Computed values

Hg2SnGeP4 [I-4] by DFT-PBEsol -> lowest optical phonon at the zone centre (negative if imaginary) 37.23 cm⁻¹
TaWRuNi5 intermetallic [Amm2] by MACE-MPA-0 (machine-learned potential) -> lowest optical phonon at the zone centre (negative if imaginary) 75.81 cm⁻¹
YZr4TiGe4 (yttrium zirconium titanium germanide) [P4/m] by SevenNet-l3i5 (machine-learned potential) -> lowest optical phonon at the zone centre (negative if imaginary) 89.16 cm⁻¹
FeCo9Pt2 intermetallic [P3m1] by DFT (r2SCAN) -> lowest optical phonon at the zone centre (negative if imaginary) -41.82 cm⁻¹
Mg3Cd3S2Se4 [P3m1] by SevenNet-0 (machine-learned potential) -> lowest optical phonon at the zone centre (negative if imaginary) 24.55 cm⁻¹
Ag2Mn2TiSe6 (silver manganese titanium selenide) [P-31m] by MACE-MPA-0 (machine-learned potential) -> lowest optical phonon at the zone centre (negative if imaginary) 38.70 cm⁻¹
Li2RaTiSe4 (lithium radium titanium selenide) [I-42m] by DFT-PBEsol -> lowest optical phonon at the zone centre (negative if imaginary) 54.19 cm⁻¹, mean electronic relative permittivity 6.213, long-wavelength refractive index (mean over directions) 2.493
Ca2RuTaO6 (calcium ruthenium tantalum oxide) [C2/m] by MACE-MPA-0 (machine-learned potential) -> lowest optical phonon at the zone centre (negative if imaginary) 87.24 cm⁻¹
BaCa2Pb intermetallic [Cmcm] by AM05 -> lowest optical phonon at the zone centre (negative if imaginary) 46.86 cm⁻¹
C5H3ClN2O2 [P1], at 2 GPa by rVV10 -> lowest optical phonon at the zone centre (negative if imaginary) 74.15 cm⁻¹
UCsO3Br [P2_1/m], +1% uniaxial strain along [010] by DFT (r2SCAN) -> lowest optical phonon at the zone centre (negative if imaginary) 27.23 cm⁻¹, mean electronic relative permittivity 3.436, long-wavelength refractive index (mean over directions) 1.854
TaRh2Co intermetallic [Ama2] by hybrid DFT (HSE06) -> lowest optical phonon at the zone centre (negative if imaginary) 96.17 cm⁻¹
Mn4Fe2GaSn intermetallic [Pmmm] by DFT-PBEsol -> lowest optical phonon at the zone centre (negative if imaginary) 128.8 cm⁻¹
alpha-Ta2C by rev-vdW-DF2 -> lowest optical phonon at the zone centre (negative if imaginary) 125.8 cm⁻¹
CsErSe2 (cesium erbium selenide) [R-3m] by MACE-MPA-0 (machine-learned potential) -> lowest optical phonon at the zone centre (negative if imaginary) 51.16 cm⁻¹
C12H12N2Te2 [P-1] by rVV10 -> lowest optical phonon at the zone centre (negative if imaginary) 46.47 cm⁻¹
Pb2Rb2PAs [P3m1] by DFT-PBEsol -> lowest optical phonon at the zone centre (negative if imaginary) 27.82 cm⁻¹
Ti4Ni [I4/m] by EAM (force field) -> lowest optical phonon at the zone centre (negative if imaginary) 140.3 cm⁻¹
naphthalene (C10H8), at 1.5 GPa by rVV10 -> lowest optical phonon at the zone centre (negative if imaginary) 73.86 cm⁻¹
La2ScSn2 [Immm] by SevenNet-l3i5 (machine-learned potential) -> lowest optical phonon at the zone centre (negative if imaginary) 46.27 cm⁻¹
LaCu3Al2 intermetallic [P6/mmm] by vdW-DF-cx -> lowest optical phonon at the zone centre (negative if imaginary) -45.51 cm⁻¹
Co2TiCu2 intermetallic [R-3m] by SevenNet-0 (machine-learned potential) -> lowest optical phonon at the zone centre (negative if imaginary) 53.69 cm⁻¹
C28H30O2S2 [P-1] by r2SCAN+D3(BJ) -> lowest optical phonon at the zone centre (negative if imaginary) 36.70 cm⁻¹
Ge2MgS2Te [P-3m1] by MACE-MPA-0 (machine-learned potential) -> lowest optical phonon at the zone centre (negative if imaginary) -51.20 cm⁻¹